{"compound": "CSi7", "space_group": "Pm", "system": "in the Ge7C lattice", "method": "DFT-r2SCAN", "lowest ω_opt(Γ) (< 0 if imaginary) [1/cm]": 125.6}
{"compound": "Zr3SeS5", "space_group": "R3", "system": "+0.5% biaxial strain in the (0001) plane", "method": "r²SCAN+D3(BJ)", "lowest ω_opt(Γ) (< 0 if imaginary) [1/cm]": 65.23}
{"compound": "Cs2SnTe4Zn", "space_group": "I-42m", "method": "DFT-r2SCAN", "lowest ω_opt(Γ) (< 0 if imaginary) [1/cm]": 39.66}
{"compound": "HfV10Zr", "space_group": "C2/m", "method": "MACE-MPA-0 (machine-learned potential)", "lowest ω_opt(Γ) (< 0 if imaginary) [1/cm]": 78.73}
{"compound": "Cd3Ni2Zr", "space_group": "P6/mmm", "method": "PET-OMat-S (machine-learned potential)", "lowest ω_opt(Γ) (< 0 if imaginary) [1/cm]": -55.37}
{"compound": "CdCl2H2MgO2", "space_group": "P3m1", "method": "DFT-r2SCAN", "lowest ω_opt(Γ) (< 0 if imaginary) [1/cm]": 38.66, "relative permittivity ε_r (electronic contribution, averaged over directions)": 3.043, "directionally averaged long-wavelength refractive index": 1.744, "birefringence (n_e − n_o)": -0.048}
{"compound": "inverse Heusler Mn2RuSn", "space_group": "F-43m", "method": "SevenNet-l3i5 (machine-learned potential)", "lowest ω_opt(Γ) (< 0 if imaginary) [1/cm]": 140.0}
{"compound": "D019 Fe3Sn", "space_group": "P6_3/mmc", "system": "under uniaxial strain of -1% in the [1-100] direction", "method": "DFT-r2SCAN", "lowest ω_opt(Γ) (< 0 if imaginary) [1/cm]": 102.7}
{"compound": "BaBi2O6Zr", "space_group": "R-3", "method": "DFT-PBEsol", "lowest ω_opt(Γ) (< 0 if imaginary) [1/cm]": 58.79, "relative permittivity ε_r (electronic contribution, averaged over directions)": 5.165, "directionally averaged long-wavelength refractive index": 2.273, "birefringence (n_e − n_o)": -0.048}
{"compound": "MgNiSc", "space_group": "Cmcm", "method": "DFT-PBEsol", "lowest ω_opt(Γ) (< 0 if imaginary) [1/cm]": 87.84, "λ_e-ph": 0.357, "mean free path of electrons at 300 K [nm]": 5.682}
{"compound": "Pd5Ru", "space_group": "P-62m", "system": "under uniaxial strain of +1.5% in the [11-20] direction", "method": "DFT-PBEsol", "lowest ω_opt(Γ) (< 0 if imaginary) [1/cm]": 98.90}
{"compound": "La2Se4Sr", "space_group": "Fd-3m", "method": "DFT-PBEsol", "lowest ω_opt(Γ) (< 0 if imaginary) [1/cm]": 30.88, "relative permittivity ε_r (electronic contribution, averaged over directions)": 5.455, "directionally averaged long-wavelength refractive index": 2.336, "birefringence (n_e − n_o)": 0.000}